First-principles data

We ran r2SCAN+rVV10 on Ba2ZrSe4 (space group I4/mmm) and found that its total (electronic + ionic) dielectric constant is 49.2.
We ran r2SCAN+rVV10 on rhombohedral Pb3I2Cl4 (space group R-3m, no. 166) and found that its total (electronic + ionic) dielectric constant is 19.8.
We ran r2SCAN+rVV10 on orthorhombic IrGeP (space group Pmn2_1, no. 31) and found that its total (electronic + ionic) dielectric constant is 28.7.
When BaCa2F6 (space group Immm) is calculated with HSE06, the total (electronic + ionic) dielectric constant is 9.1.
We ran r²SCAN on orthorhombic Hf2N2Se (space group Immm, no. 71) and found that its total (electronic + ionic) dielectric constant is 26.1.
When rhombohedral In2S3 (space group R-3c, no. 167) is calculated with r2SCAN+rVV10, the total (electronic + ionic) dielectric constant is 18.1. As measured, In2S3 (β, I41/amd) has a static permittivity of 13.5 (300 K, n-type).
When triclinic NaKP2O6 (space group P1, no. 1) is calculated with r2SCAN+rVV10, the total (electronic + ionic) dielectric constant is 6.4.
When tetragonal Ga2NiSe4 (space group I4/m, no. 87) is calculated with r2SCAN+rVV10, the total (electronic + ionic) dielectric constant is 11.5.